Simulation summary

Tc₃Ru–amorphous Al₂O₃ interface; r²SCAN with HSE06 band edges (remark: a learned potential made the glass; doubtful); hole barrier 4.26 eV
HfPd on amorphous SiO2; r²SCAN with HSE06 band edges (remark: a learned potential made the glass; doubtful); hole barrier 5.24 eV
Fe₃Sn–amorphous HfO₂ interface; r²SCAN with HSE06 band edges (remark: a learned potential made the glass; doubtful); hole barrier 3.45 eV
Lu₃Ta–amorphous HfO₂ interface; r²SCAN with HSE06 band edges (remark: a learned potential made the glass; doubtful); hole barrier 4.49 eV
PtSc–amorphous SiO₂ interface; r²SCAN with HSE06 band edges (remark: a learned potential made the glass; doubtful); hole barrier 5.59 eV
In₃Zr–amorphous HfO₂ interface; r²SCAN with HSE06 band edges (remark: a learned potential made the glass; doubtful); hole barrier 3.98 eV
Zr₃W–amorphous Al₂O₃ interface; r²SCAN with HSE06 band edges (remark: a learned potential made the glass; doubtful); hole barrier 4.84 eV
Au₃Hf–amorphous ZrO₂ interface; r²SCAN with HSE06 band edges (remark: a learned potential made the glass; doubtful); hole barrier 3.83 eV
amorphous Al2Zr2O7 on GaN; r²SCAN with hybrid band edges (remark: a learned potential made the glass); hole barrier 1.29 eV
La–amorphous SiO₂ interface; r²SCAN with HSE06 band edges (remark: a learned potential made the glass; doubtful); hole barrier 6.01 eV
interface between amorphous Al₀.₆Sc₀.₄O₁.₅ and GaN; r²SCAN with hybrid band edges (remark: a learned potential made the glass); hole barrier 1.21 eV
HfIr–amorphous SiO₂ interface; r²SCAN with HSE06 band edges (remark: a learned potential made the glass; doubtful); hole barrier 5.22 eV
FeRu on amorphous HfO2; r²SCAN with HSE06 band edges (remark: a learned potential made the glass; doubtful); hole barrier 3.55 eV
Sb3Au on amorphous HfO2; r²SCAN with HSE06 band edges (remark: a learned potential made the glass; doubtful); hole barrier 3.34 eV
Zr₃Ru–amorphous Al₂O₃ interface; r²SCAN with HSE06 band edges (remark: a learned potential made the glass; doubtful); hole barrier 4.77 eV